First-principles data

compound, case, method, largest Cl-Ta-H angle [degrees]
gaseous TaHCl4⁻, "doublet, anion of: tetrachlorohydridotantalum", ωB97X-D3(BJ), 112